Calculated properties

compound  symmetry  case  functional  remark  result
C6H6N2O2Te  P-1  under 0.5 GPa  r²SCAN+D3(BJ)  -  directional harmonic mean hole mass ⟨1/m_h*⟩⁻¹ 1.985 mₑ
C22H12S4  P-1  under 3 GPa  HSE06+D3  doubtful  directional harmonic mean hole mass ⟨1/m_h*⟩⁻¹ 3.217 mₑ
C3H5N3O8  Cmc21  under 2 GPa  rVV10  doubtful  directional harmonic mean hole mass ⟨1/m_h*⟩⁻¹ 5.407 mₑ
PbZnTe2  R3m  -  DFT-LDA  -  directional harmonic mean hole mass ⟨1/m_h*⟩⁻¹ 0.281 mₑ
Cu3VSSe3  R3m  -  DFT (PBEsol)  -  directional harmonic mean hole mass ⟨1/m_h*⟩⁻¹ 0.536 mₑ; polycrystalline shear modulus in the Voigt-Reuss-Hill approximation 25.04 GPa; Young's modulus (Voigt–Reuss–Hill average) 63.04 GPa; elastic tensor component C11 77.06 GPa; elastic tensor component C12 25.89 GPa
Ga2AlB2N5  R3m  -  DFT (r2SCAN)  -  directional harmonic mean hole mass ⟨1/m_h*⟩⁻¹ 0.779 mₑ
rutile SnO2  P42/mnm  biaxially strained by -2.25% in the (100) plane, cell otherwise fixed  DFT (PBEsol)  -  directional harmonic mean hole mass ⟨1/m_h*⟩⁻¹ 1.687 mₑ; strain energy E_s 19.13 meV per atom; mean biaxial stress (tension positive) -10.93 GPa
C6H9N3S2  P21  under 1.5 GPa  PBEsol+D3(BJ)  -  directional harmonic mean hole mass ⟨1/m_h*⟩⁻¹ 4.126 mₑ
C10H18Br2N4S2Sn  P-1  -  DFT-LDA  doubtful  directional harmonic mean hole mass ⟨1/m_h*⟩⁻¹ 5.049 mₑ
CaTiAs2O8  P-3  -  optB86b-vdW  doubtful  directional harmonic mean hole mass ⟨1/m_h*⟩⁻¹ 3.462 mₑ
C6BrI2N3O6  C2  -  N12  -  directional harmonic mean hole mass ⟨1/m_h*⟩⁻¹ 1.910 mₑ
SiHBr3  P63  -  r²SCAN+D3(BJ)  -  directional harmonic mean hole mass ⟨1/m_h*⟩⁻¹ 2.509 mₑ
Sr3HfMn2O9  P-3m1  -  rSCAN  -  directional harmonic mean hole mass ⟨1/m_h*⟩⁻¹ 1.300 mₑ; maximum spin magnetic moment on a single atom 2.721 μB
C7H5NO5  P-1  under biaxial strain of +0.75% in the (001) plane  rVV10  doubtful  directional harmonic mean hole mass ⟨1/m_h*⟩⁻¹ 3.304 mₑ
NiPtO4  P-3m1  -2% [0001] uniaxial strain  optB88-vdW  doubtful: the gap is so narrow that the bands may be inverted  directional harmonic mean hole mass ⟨1/m_h*⟩⁻¹ 2.573 mₑ
BaCdAsF  P4/nmm  +1.5% [001] uniaxial strain, lateral dimensions fixed  DFT-LDA  -  directional harmonic mean hole mass ⟨1/m_h*⟩⁻¹ 0.336 mₑ; strain energy E_s 1.043 meV per atom; uniaxial stress (tension positive) 0.997 GPa
ordered Al0.6In0.4N  Immm  in the Sc3In2N5 lattice  DFT (PBEsol)  -  directional harmonic mean hole mass ⟨1/m_h*⟩⁻¹ 0.615 mₑ
Ga3Al5PAs7  Pm  -  DFT (PBEsol)  -  directional harmonic mean hole mass ⟨1/m_h*⟩⁻¹ 0.189 mₑ; median optical transition energy E_med 4.136 eV
C8H12S4  P-1  under 1.5 GPa  TASK  doubtful  directional harmonic mean hole mass ⟨1/m_h*⟩⁻¹ 2.232 mₑ
Sr4SeTe3  Cmmm  +2.4% uniaxial strain along [100], other dimensions held  DFT (r2SCAN)  -  directional harmonic mean hole mass ⟨1/m_h*⟩⁻¹ 0.431 mₑ; strain energy E_s 3.935 meV per atom; uniaxial stress (tension positive) 1.509 GPa
YGaI2Cl2  P-1  biaxially strained by +2% in the (001) plane, cell otherwise fixed  r²SCAN+rVV10  -  directional harmonic mean hole mass ⟨1/m_h*⟩⁻¹ 0.789 mₑ; strain energy E_s 2.504 meV per atom; mean biaxial stress (tension positive) 0.534 GPa
C4H4Br2  P-1  -  r²SCAN+D3(BJ)  doubtful  directional harmonic mean hole mass ⟨1/m_h*⟩⁻¹ 3.394 mₑ
Pb3SnS2Se2  Pmm2  -  mBJ  doubtful  directional harmonic mean hole mass ⟨1/m_h*⟩⁻¹ 0.137 mₑ
Sr2ZnAsPO8  R3m  -  mBJ  doubtful  directional harmonic mean hole mass ⟨1/m_h*⟩⁻¹ 8.030 mₑ